DFT results

According to r2SCAN, trigonal CdPb₅Se₃Te₃ (P3m1) has a volume of 37.8 Å³/atom.

According to r2SCAN+D3(BJ), SmYO2Br2 (Imma) (+1% biaxial strain in the (001) plane, other dimensions held) has a largest spin moment on one atom of 4.866 μB and a mean in-plane stress, positive in tension of 1.755 GPa.

At the r2SCAN level, trigonal Ba₃SrNb₂O₉ (P3̄m1) (+2.4% biaxial strain in the (0001) plane, other dimensions held) (remark: without LO-TO splitting) shows a highest zone-center phonon frequency of 802 cm-1.

According to optB86b-vdW, orthorhombic Pd₅Mn (Cmmm) has a net magnetic moment of 0.83 μB/atom.

According to HSE06, tetragonal LaAg₅F₈ (I4̄m2) has a calculated smallest direct gap of 3.021 eV.

At the HSE06+D3(BJ) level, LiSeO3F (C2/m) (on the lattice of LiSO3F) (remark: without LO-TO splitting) shows a highest zone-center phonon frequency of 1051 cm-1.

At the PBEsol level, monoclinic Rb₂HfCl₂I₄ (C2/m) (-0.5% uniaxial strain along [100]) shows a calculated band gap of 2.27 eV.

According to r2SCAN+rVV10, trigonal GeS (P3m1) (-1% biaxial strain in the (0001) plane) has a strain normal to the (0001) plane of 1.157 %.

According to HSE06, tetragonal SnSi₂ (I4₁/amd) (on the lattice of GeSi2) (remark: doubtful) has a calculated band gap of 0.34 eV.

According to r2SCAN+rVV10, monoclinic W₄Se₃STe₄ (Pm) has a hole mass (harmonic mean over directions) of 0.921 m_e, a highest zone-centre vibration of the computed cell of 372.1 cm⁻¹ and an energy of mixing from WSTe and WSeTe in the R3m structure of -0.207 meV/atom.

At the PBEsol level, trigonal Cu₃Co₄Ge₂ (P3̄m1) shows a net magnetic moment of 0.20 μB/atom.

According to PET-OMAD-S (machine-learned potential), rhombohedral Mg₂Cd₃Se₅ (R3̄m) (+1.8% shear strain between [1-100] and [11-20]) (remark: without LO-TO splitting) has a highest zone-center phonon frequency of 278 cm-1.